{"formula": "CsTlAu2I4", "sg": "I222", "case": "on the lattice of RbTlAu2I4", "xc": "HSE06 hybrid DFT", "mean distance to the nearest neighbour [Å]": 2.845, "mean distance from the Cs site to its 8 nearest neighbours [Å]": 3.908}
{"formula": "W3MoO12", "sg": "I4mm, #107", "xc": "r2SCAN meta-GGA", "remark": "doubtful: two programs disagree under PBEsol", "mean distance to the nearest neighbour [Å]": 1.820, "shortest distance from Mo to its first shell of neighbours [Å]": 1.721}
{"formula": "SrBaBi", "sg": "I4/mmm, #139", "case": "on the lattice of SrBaSb", "xc": "r2SCAN meta-GGA", "mean distance to the nearest neighbour [Å]": 3.419, "mean distance from the Bi site to its 9 nearest neighbours [Å]": 3.612}
{"formula": "CuBeSe2", "sg": "I-42d, #122", "case": "+1% uniaxial strain along [110], other dimensions held", "xc": "r2SCAN meta-GGA", "mean distance to the nearest neighbour [Å]": 2.273, "shortest distance from Cu to its first shell of neighbours [Å]": 2.378, "longest distance from Cu to its first shell of neighbours [Å]": 2.381}